Calculated properties

S diffusion along the Σ9 (221)[1-10] symmetric tilt grain boundary in fcc Ag
functional: GGA-PBEsol
remark: the same calculation in r2SCAN missed its lab check
energy penalty for substitutional occupancy by S relative to its most stable state there: 0.00 eV
energy of substitutional S paired with an Ag-site vacancy, relative to the lowest-energy S state there: 0.34 eV
energy of interstitial or interstitialcy S above the most favourable S configuration there: 0.17 eV